First-principles data

| formula | system | method | remark | I_IR per cell (E ⊥ surface) [km/mol] |
|---|---|---|---|---|
| Q³ α-cristobalite SiO2(101) surface (4.9 SiOH nm⁻²) | band of the bend of OH bonded to Si (mixed with the Si-O stretch of OH bonded to Si; the lower in wavenumber of 2 such; one mode per cell) at the reacting site before the step O-HfCl3* + tBuOH → O-HfCl2(OtBu)* + HCl (earlier: HfCl4 binds at O-H and loses Cl as HCl), 1.6 nm² surface cell | rev-vdW-DF2 | not checked against measurements | 88 |